Simulation summary

According to PBE+D3(BJ), ordered Sb2Te0.75Se2.25 (space group Pm, monoclinic) ([010] axis strained uniaxially by -1%) has a volume per atom of 27.5 Å3/atom.

At the HSE06@PBE level, B2 CsCl shows a calculated electronic band gap of 6.65 eV. Experimentally, CsCl (Pm-3m) has a band gap of 8.3 eV (CsCl type, mostly low-temperature values).